Computed values

At the HSE06 level, Cu2Hf (P6/mmm) ((0001) in-plane biaxial strain of +0.75%) (remark: doubtful) shows an energy relative to the unstrained cell of 1.471 meV/atom.

According to PBEsol, RbLaIn2Cl6 (R3) (+0.8% biaxial strain in the (10-10) plane) has an energy relative to the unstrained cell of 0.112 meV/atom and a mean in-plane stress, positive in tension of 0.065 GPa.

According to Tersoff (force field), ordered Ge0.75Si0.25 (P-4m2) ([001] axis strained by +3%, remaining dimensions unchanged) has an energy relative to the unstrained cell of 8.332 meV/atom and a uniaxial stress, positive in tension of 3.989 GPa.

According to r²SCAN+D3(BJ), In2GaTeSe2 (P3m1) (+1.6% uniaxial strain along [11-20], other dimensions held) has an energy relative to the unstrained cell of 1.667 meV/atom and a uniaxial stress, positive in tension of 1.103 GPa.

According to PBEsol, h-MgO (P63/mmc) (+1.5% biaxial strain in the (11-20) plane, other dimensions held) has an energy relative to the unstrained cell of 4.387 meV/atom and a mean in-plane stress, positive in tension of 4.159 GPa.

According to r2SCAN, Cs2RbRhCl6 (Fm-3m) (+1.5% shear strain between [110] and [001]) has an energy relative to the unstrained cell of 0.098 meV/atom and a shear stress of 0.066 GPa.

According to PBEsol, hexagonal delafossite CuYO2 (+1.2% [11-20]/[1-100] shear strain) has an energy relative to the unstrained cell of 0.406 meV/atom and a shear stress of 0.720 GPa.

According to PBEsol, ZnBeSTe (R3m) (+1.6% [0001] uniaxial strain) has an energy relative to the unstrained cell of 1.844 meV/atom and a uniaxial stress, positive in tension of 1.933 GPa.

At the SCAN level, ScAlN2 (P-4m2) (+1% biaxial strain in the (001) plane) shows an energy relative to the unstrained cell of 1.631 meV/atom and a mean in-plane stress, positive in tension of 2.041 GPa.

At the vdW-DF-cx level, KHBr2 (R-3m) ([1-100] axis strained by -3.6%, remaining dimensions unchanged) shows an energy relative to the unstrained cell of 1.383 meV/atom and a uniaxial stress, positive in tension of -0.343 GPa.

At the r²SCAN+D3(BJ) level, 2H-stannic sulfide (P-3m1) ([11-20] axis strained by +2.4%, remaining dimensions unchanged) shows an energy relative to the unstrained cell of 5.120 meV/atom and a uniaxial stress, positive in tension of 2.975 GPa.

At the rigid-ion Morse (force field) level, ilmenite-type ZnTiO3 (R-3) (+2.25% uniaxial strain along [0001], other dimensions held) shows an energy relative to the unstrained cell of 4.282 meV/atom and a uniaxial stress, positive in tension of 5.719 GPa.

At the PBEsol level, HfAg2LiNaS4 (P-42m) ((001) in-plane biaxial strain of +1%) shows an energy relative to the unstrained cell of 1.180 meV/atom and a mean in-plane stress, positive in tension of 0.776 GPa.

According to r2SCAN, Ga4C3 (R-3m) (-0.8% biaxial strain in the (0001) plane) has an energy relative to the unstrained cell of 2.117 meV/atom and a mean in-plane stress, positive in tension of -3.491 GPa.

At the rev-vdW-DF2 level, RbAlPH (P63mc) (-3% biaxial strain in the (0001) plane) shows an energy relative to the unstrained cell of 13.70 meV/atom and a mean in-plane stress, positive in tension of -3.481 GPa.

At the r2SCAN level, ZnAu2SiS4 (Pmn21) ((001) in-plane biaxial strain of -2.4%) shows an energy relative to the unstrained cell of 4.055 meV/atom and a mean in-plane stress, positive in tension of -1.319 GPa.

At the r2SCAN level, WZ gallium monoarsenide ((11-20) in-plane biaxial strain of -3%) shows an energy relative to the unstrained cell of 21.29 meV/atom and a mean in-plane stress, positive in tension of -5.090 GPa.

According to r2SCAN, wurtzite GaP (P63mc) (+1.5% biaxial strain in the (11-20) plane) has an energy relative to the unstrained cell of 5.363 meV/atom and a mean in-plane stress, positive in tension of 2.890 GPa.

At the GFN1-xTB (tight binding) level, 2H-SiC (P63mc) (+1.2% uniaxial strain along [1-100]) shows an energy relative to the unstrained cell of 1.769 meV/atom and a uniaxial stress, positive in tension of 4.176 GPa.

At the HISS level, Sn3Si4C3 (R3m) (+3% biaxial strain in (0001), no Poisson relaxation) (remark: doubtful) shows an energy relative to the unstrained cell of 22.89 meV/atom.

At the PET-OMAD-S (machine-learned potential) level, cristobalite-type germanium(IV) oxide (P41212) ((110) in-plane biaxial strain of +2%) shows an energy relative to the unstrained cell of 1.452 meV/atom and a mean in-plane stress, positive in tension of 0.783 GPa.

According to r2SCAN, magnesium boronitride (P63/mmc) ((11-20) in-plane biaxial strain of -0.5%) has an energy relative to the unstrained cell of 0.433 meV/atom and a mean in-plane stress, positive in tension of -1.006 GPa.

According to MACE-MPA-0 (machine-learned potential), Ga7P3As3Sb (R3m) ([0001] axis strained by +2.4%, remaining dimensions unchanged) has an energy relative to the unstrained cell of 5.310 meV/atom and a uniaxial stress, positive in tension of 2.982 GPa.

According to r²SCAN+D3(BJ), Ca4AsSbO (I4mm) (+1.6% biaxial strain in the (100) plane, other dimensions held) has an energy relative to the unstrained cell of 4.999 meV/atom and a mean in-plane stress, positive in tension of 2.017 GPa.